In2S2Se, V_Se⁰ center in a sheet, 35 atoms per supercell, pure elements as reference; PBEsol+D3 (remark: doubtful: it includes the strain energy of another functional's geometry); formation energy 1.56 eV
cubic ZrLa7 [Fm-3m], Ca_La center (next to 12 La), substitution level 1/28; HSE06 (remark: doubtful); substitution energy 0.43 eV